DFT results

Task: estimate the r²SCAN result for BaSnS3 (space group Cmcm) (remark: doubtful: the cell is unstable against strain in DFT).
Answer: polycrystalline shear modulus in the Voigt-Reuss-Hill approximation 28.65 GPa, Young's modulus E in the Hill approximation 74.01 GPa, Voigt-Reuss-Hill Poisson ratio ν_VRH 0.291, speed of sound (longitudinal, polycrystalline) 4.546 km s⁻¹, isotropic aggregate V_S 2.466 km s⁻¹ and Debye temperature from elastic constants 280.8 K

Q: What does GGA-PBEsol give for triclinic SeTe (space group P1)?
A: The polycrystalline shear modulus in the Voigt-Reuss-Hill approximation is 22.83 GPa, the Young's modulus E in the Hill approximation is 56.41 GPa, the Voigt-Reuss-Hill Poisson ratio ν_VRH is 0.235, the speed of sound (longitudinal, polycrystalline) is 3.249 km s⁻¹, the isotropic aggregate V_S is 1.912 km s⁻¹ and the Debye temperature from elastic constants is 209.1 K.

Task: estimate the GGA-PBEsol result for orthorhombic Al₂NP (space group Pmn2₁).
Answer: polycrystalline shear modulus in the Voigt-Reuss-Hill approximation 51.79 GPa, Young's modulus E in the Hill approximation 135.7 GPa, Voigt-Reuss-Hill Poisson ratio ν_VRH 0.310, empirically estimated Vickers hardness 7.820 GPa, speed of sound (longitudinal, polycrystalline) 8.174 km s⁻¹ and isotropic aggregate V_S 4.286 km s⁻¹

Task: estimate the PET-OMat-S (machine-learned potential) result for orthorhombic Cl₄Na₂Sn (space group Cmmm).
Answer: polycrystalline shear modulus in the Voigt-Reuss-Hill approximation 7.98 GPa, Young's modulus E in the Hill approximation 20.28 GPa, Voigt-Reuss-Hill Poisson ratio ν_VRH 0.271, speed of sound (longitudinal, polycrystalline) 3.142 km s⁻¹, isotropic aggregate V_S 1.761 km s⁻¹ and Debye temperature from elastic constants 191.6 K